Computed values

tetragonal (P42/nmc) ZrO2 with Ti on 12.5% of the cation sites, clamped to the polar phase's (111) plane at -2% biaxial strain, in its own lowest orientation, one quasi-random Zr28Ti4O64 cell by r2SCAN+rVV10 (remark: the tetragonal cell is distorted, and is tetragonal only on average) → effective coordination number of Ti 4.7